Calculated properties

At the r2SCAN+rVV10 level, a gain peak (mostly the antisymmetric deformation of CH3 bonded to Si) in the infrared difference spectrum (after less before, reacting groups only, field normal to the surface, 20 cm-1 line width) of the step N-H* + SiMe3(NMe2) → N-SiMe3* + HNMe2 on Si(100)-2×1 saturated with one NH₂ and one H per dimer (NH₂ groups aligned on one side of the row) (1.2 nm² cell) (remark: not checked against measurements; this method's intensities are noisy on Si and Ge, and weak ones by twofold or more; the product may have lower forms) shows an infrared intensity gained (per cell, as that of one line of the same height) of 9.4 km/mol.